Computed values

* reaction Cu(P(CH3)3)(Cp)* → Cu(cyclo[CCHCHCHCH])(P(CH3)3)* + H* on Al-terminated θ-CuAl2(001) precovered with 6.0 C2H5 per nm², cell cross-section 1.83 nm^2: RPBE//rev-vdW-DF2 (remark: the barrier may be too high, as the path starts above the reactants' lowest state; the surface itself rearranges; the layer rearranges into a higher form than its reference, and a lower one may exist; the search may have missed a lower arrangement of the layer; it binds differently on the clean surface) TS energy shift, covered minus clean surface, gas-referenced 3.79 eV
* diamond cubic Si (#227), substitutional Au atom paired with a vanadium interstitial, charge 0, spin 1, about C3v symmetry, nucleus: Si with 4 Si at 2.33 to 2.36 Å, 4.79 Å from the atom with the most spin, mean of 3 alike: r2SCAN on HSE06 geometries (remark: the isotropic part lacks core polarization) ²⁹Si Fermi contact term -15.4 MHz, anisotropic HF interaction constant b for ²⁹Si (defined by A∥ = a + 2b) -0.42 MHz